Computed values

HSE06 predicts that the F-decorated dangling bond on an As atom bonded to two Ga and one In near the interface between Al2O3 and the In0.5Ga0.5As(110) substrate (0.6 Å into the In0.5Ga0.5As from interface 1, the upper (110) face of In0.5Ga0.5As against Al2O3) (remark: one site in one model; a metastable level; a lower structure may be missing; the passivant doesn't stay bonded at the defect; the defect moves or rebonds away from this site; this method missed its lab check) has an ε(0/-1) − E_VBM, In0.5Ga0.5As of 0.16 eV.